{"compound": "ordered PbSe₀.₄Te₀.₆", "space_group": "R3̄m, No. 166", "method": "DFT (PBEsol)", "remark": "doubtful: it relaxed to a cell whose proportions differ from the given one's by over 8%", "volume [Å³/atom]": 31.3}